Simulation summary

With r2SCAN meta-GGA, we obtain for Zn on Si's site next to interstitial Co in diamond cubic Si (Fd-3m) (net spin 0 μB at charge +1 and 1 μB at charge 0) (remark: the spin is unsure; may be a broken-symmetry spin state; one charge would lose its carrier to a band; from an extrapolated curve; such values missed their lab check) a Franck–Condon shift d_FC in charge state +1, from the geometry of charge state 0 of 0.03 eV and a Huang–Rhys factor for lattice relaxation after the charge-state change 0 → +1, evaluated in charge state +1 of 2.0.